## α-cristobalite SiO2(101) surface with 4.9 single silanol groups per nm², band of the antisymmetric Hf-O stretch of OH bonded to Hf (mixed with the bend of OH bonded to Hf; one mode per cell) at the reacting site before the step O-Hf(C5H5)(OH)2* + H2O → O-Hf(OH)3* + CpH (earlier: HfCp(NMe2)3 binds at O-H and loses NMe2 as HNMe2, then H2O replaces the grafted group's NMe2 with OH, releasing HNMe2 (twice)), cell area 1.6 nm²
rev-vdW-DF2 results
remark: such values missed their lab check in r2SCAN+rVV10
harmonic wavenumber: 565 cm-1